* Fe$_{9}$CoPd$_{2}$ (space group P4/mmm, tetragonal): PBEsol DOS within ~0.4 eV of E$_{F}$ 0.847 states/eV per atom, electron spin polarization in an energy window around E$_{F}$ -43.20 %, largest atomic spin magnetic moment 2.810 μB